First-principles data

With r2SCAN+U, we obtain for Cu₂NiHfO₆ in No. 146 a maximum on-site magnetic moment of 1.52 Bohr magnetons, a magnetization of 0.23 T and a min(E_non-FM) − E_FM of -62 meV per magnetic atom.
With DFT (PBEsol), we obtain for Ni23P6 in Fm-3m a volume per atom of 11 Å³ per atom.
With HSE06 hybrid DFT, we obtain for SrLa2Al2SiO9 in I4/mmm a volume per atom of 10 Å³ per atom.
With r2SCAN meta-GGA, we obtain for Zr4TaB2 in Pm a volumetric mass density of 7.93 g/cc, an energy relative to competing phases of 32 meV/atom, an E_coh of 6.61 eV/atom and a total DOS at the Fermi energy of 0.48 per eV per atom.
With r2SCAN+DMFT at 600 K with a fixed double counting, paramagnetic, we obtain for YCoC in No. 131 (double counting: fixed, bands: r2scan, kelvin: 600) a gap in the paramagnetic DMFT spectral function of 0.0 eV, a largest long-lived local moment along one axis in paramagnetic DMFT of 0.51 Bohr magnetons and a highest DMFT-calculated instantaneous local moment along the quantization axis of 1.48 Bohr magnetons. As measured, YCoC (P42/mmc) has a band gap of 0 eV (a metal, no gap).
Calculations on CuAu2TiSe4 in P2/m with r2SCAN+rVV10 yield a volume per atom of 24 Å³ per atom.
With r2SCAN+U, we obtain for SrMnGe2O6 in C2/c a net magnetization of 0.0 Bohr magnetons per atom.
With r2SCAN+U, we obtain for Fe₁₇O₂₄ in No. 6 a maximum on-site magnetic moment of 3.95 Bohr magnetons, a magnetization of 0.36 T and a min(E_non-FM) − E_FM of -166 meV per magnetic atom.